Computed values

hexagonal Hf2V3Ge [P63/mmc, hexagonal] was studied in DFT-r2SCAN, where its mean V spin moment together with the spin it induces in its surroundings equals 1.26 Bohr magnetons. Within r2SCAN+rVV10, triclinic C13H22O [P-1, triclinic] is found to have an average QTAIM atomic volume of C of 8.8 Å³, an average QTAIM atomic volume of H of 7.1 Å³ and an average QTAIM atomic volume of O of 18.9 Å³. hexagonal PtVS2 [P63/mmc, hexagonal] was studied in DFT-r2SCAN, where its spectral reflectance R(λ) at 450 nm equals 47 %, its spectral reflectance R(λ) at 550 nm equals 44 %, its spectral reflectance R(λ) at 633 nm equals 46 % and its spectral reflectance R(λ) at 650 nm equals 46 %. monoclinic Ru3Pt2 [C2/m, monoclinic] was studied in DFT-r2SCAN, where its density of states at the Fermi energy equals 1.07 per eV per atom.